Calculated properties

MoW2S6, neutral antisite W on the S sublattice (W(S)) (next to 3 W) in a sheet, relative to the pure elements, supercell of 27 atoms
functional: DFT (LDA)
formation energy E_f: 7.16 eV

Ga2CO (R3m, No. 160), (11-20) face, 4.9 Å thin film
functional: DFT-PBEsol
average nearest-neighbor distance: 1.900 Å
slab thickness d between the centres of the outermost atoms: 3.730 Å
minimum atomic pair distance r_min: 1.861 Å

wurtzite indium arsenide (P63mc, No. 186), (11-20) face, 6.4 Å thin film
functional: DFT (LDA)
electron affinity: 4.50 eV
experimental value: InAs (cubic, F-43m): electron affinity 4.9 eV

Sn3S2Se (Fmmm, No. 69)
functional: DFT-PBE
volume per atom: 26.3 Å³/atom

Re7B3 (P63mc, No. 186), substitutional S impurity at the B site (S(B)), x_S = 8.33%
functional: DFT-r2SCAN
a-axis length: 7.526 Å
c lattice constant: 4.924 Å
mean distance between the dopant and its 6 nearest neighbours: 2.304 Å
per-atom volume change ΔV/V0: 1.271 %

NbAu3Se3S (R3m, No. 160)
functional: DFT-PBE
effective mass of electrons: 0.21 m0

NbCoO4 (C2/m, No. 12), (100) face, 11.5 Å thin film
functional: BLYP
remark: doubtful: the cells may differ in a second way, such as a distortion that only some of them made, so their differences needn't come from the stated change
electron affinity: 6.53 eV

Al4CuRu (P4/mmm, No. 123)
functional: PET-OMAD-S (machine-learned potential)
remark: without LO-TO splitting
top zone-centre optical mode: 315 cm^-1

TaTiGe2Si2 (F222, No. 22), (110) face, 8.4 Å thin film
functional: DFT-PBEsol
density of states N(E) averaged over approximately EF ± 0.2 eV: 0.610 states/eV per atom

TaZrS4 (P2/m, No. 10), nanosheet, N = 2 layers
functional: PBE+D3(BJ)
cleaving energy: 0.52 J m-2

GeO2 (germanium dioxide) (C2/m, No. 12)
functional: DFT-PBE
minimum atomic pair distance r_min: 1.724 Å

ordered GeS0.5Se0.5 (Pmc21, No. 26), nanosheet, layer number N = 1
functional: LAK
electron affinity: 3.04 eV

H2FeO2, substitutional Ga impurity at the Fe site (Ga(Fe)) in a sheet, 1 of 7 replaced
functional: DFT-r2SCAN
remark: doubtful: the moment doesn't fit the electron count, so bands are partly filled on this k-mesh
theoretical largest energy gap near the Fermi level: 0.512 eV
theoretical gap between the highest occupied and lowest unoccupied levels: 0.000 eV

SnSiO4 (Cmmm), (010) surface, 6.4 Å film
functional: DFT (LDA)
valence band maximum below the vacuum level: 8.00 eV

NbHfO4 (Pmmn, No. 59), (100) face, 5.4 Å thin film
functional: DFT-PBE
surface energy σ: 1.22 J m-2

CuLiClBr (P3m1, No. 156), (11-20) face, 5.8 Å thin film
functional: DFT-PBEsol
valence band maximum below the vacuum level: 5.36 eV

Ni3CoSi4 (Pm, No. 6), substitutional Al impurity at the Ni site (Al(Ni)) (site 2 of 3), doped with 16.7% aluminum, biaxially strained by +2% in the ordered crystal's own (100) plane
functional: DFT-r2SCAN
density of states N(E) averaged over approximately EF ± 0.4 eV: 0.308 states/eV per atom

Cr2MoS6 (C2/m), sheet, 1 layer
functional: PBE+D3(BJ)
WF: 5.48 eV

PbBr2 (lead bromide) (Cmce, No. 64), nanosheet, layer number N = 1
functional: DFT (LDA)
cleaving energy: 0.15 J m-2

Ni2GeSi (P21), (001) surface, 4.6 Å film
functional: r2SCAN+rVV10
remark: doubtful: it includes the strain energy of another functional's geometry
surface energy σ: 0.95 J m-2

MoGeSi (Pmn21)
functional: DFT (LDA)
formation energy from the elements: -0.39 eV/atom

Fe3Ge (Pm-3m, No. 221), (111) face, 8.3 Å thin film
functional: DFT-PBE
magnetic moment per atom: 1.66 μ_B/atom

ordered Hf0.5Zr0.5TaNbVC4 (R3m, No. 160)
functional: DFT-PBEsol
formation energy from the elements: -0.67 eV/atom

AlTiAs (Fdd2, No. 43), (010) face, 4.4 Å thin film
functional: revPBE
WF: 3.84 eV